When the metathesis reaction ReF<sub>6</sub> + Zn(C<sub>2</sub>H<sub>5</sub>)<sub>2</sub> → Re(C<sub>2</sub>H<sub>5</sub>)F<sub>5</sub> + Zn(C<sub>2</sub>H<sub>5</sub>)F in the gas phase is calculated with ωB97M-V//ωB97X-D3(BJ), the Eckart κ(T) for the highest transition state at T = 100 °C is 1, the Eckart κ(T) for the highest transition state at T = 200 °C is 1, the Eckart κ(T) for the highest transition state at T = 300 °C is 1 and the Eckart κ(T) for the highest transition state at T = 400 °C is 1.

When the gas-phase protolysis MoOCl4 + HBr → MoOBrCl3 + HCl is calculated with ωB97M-V//ωB97X-D3(BJ), the Eckart κ(T) for the highest transition state at T = 100 °C is 1.1, the Eckart κ(T) for the highest transition state at T = 200 °C is 1.1, the Eckart κ(T) for the highest transition state at T = 300 °C is 1 and the Eckart κ(T) for the highest transition state at T = 400 °C is 1.

When the gas-phase reaction CoCp2 + SiF(OSiH3)3 → CoCpF + Si(OSiH3)3(cyclo[CHCHCHCHCH]) (second reactant: a molecular model of a fluoride; surface modeled: silica) is calculated with ωB97M-V//ωB97X-D3(BJ), the Eckart tunneling factor at the highest transition state at 100 °C, quartet path is 1, the Eckart tunneling factor at the highest transition state at 200 °C, quartet path is 1, the Eckart tunneling factor at the highest transition state at 300 °C, quartet path is 1 and the Eckart tunneling factor at the highest transition state at 400 °C, quartet path is 1.

We ran ωB97M-V//ωB97X-D3(BJ) on the gas-phase abstraction ScCp2Cl + CH3 → ScCp2 + CH3Cl and found that its Eckart κ(T) for the highest transition state at T = 100 °C is 1, its Eckart κ(T) for the highest transition state at T = 200 °C is 1, its Eckart κ(T) for the highest transition state at T = 300 °C is 1 and its Eckart κ(T) for the highest transition state at T = 400 °C is 1.

When the reaction of Ta(CH<sub>3</sub>O)<sub>4</sub>(NH<sub>2</sub>) with NH<sub>3</sub> to form Ta(CH<sub>3</sub>O)<sub>3</sub>(NH<sub>2</sub>)<sub>2</sub> and CH<sub>3</sub>OH in the gas phase is calculated with ωB97M-V//ωB97X-D3(BJ), the Eckart κ(T) for the highest transition state at T = 100 °C is 1, the Eckart κ(T) for the highest transition state at T = 200 °C is 1, the Eckart κ(T) for the highest transition state at T = 300 °C is 1 and the Eckart κ(T) for the highest transition state at T = 400 °C is 1.